DFT results

According to HSE06@PBE, rhombohedral WS2 has a calculated band gap of 1.35 eV. Experimentally, WS2 (R3m) has an optical gap of 2.07 eV (3R).
At the GW (G₀W₀@PBE) level, zirconium oxide (ZrO2) [P42/nmc] (external pressure of 7.5 GPa) shows a calculated band gap of 5.58 eV. As measured, ZrO2 (tetragonal, P42/nmc) at ambient pressure has a band gap of 5.8 eV.
According to AM05, intermetallic AgNiAl2 [P-6m2] has a calculated band gap of 0.00 eV.
According to LDA, FeWS3Se [P3m1] (at 0.5 GPa) has a calculated band gap of 0.00 eV.
According to HSE06@PBE, silver aluminum tungsten oxide (AgAlW2O8) [P2/c] has a calculated band gap of 4.14 eV.
According to HSE06@PBE, magnesium cadmium zinc oxide (Mg2CdZn3O6) [Cm] has a calculated band gap of 2.80 eV.
According to PBEsol, potassium molybdenum bromide (K3MoBr6) [Fm-3m] has a calculated band gap of 1.36 eV.
At the PBE level, an isolated sheet of BiSbTe3 (biaxial in-plane strain ε = +0.5%) shows a calculated band gap of 0.76 eV.